Simulation summary

Crystal & Space group & Functional & Magnetic moment [μB per atom] \\
\hline
La$_2$ScPt$_2$ & P4/mbm, #127 & r²SCAN & 0.05 \\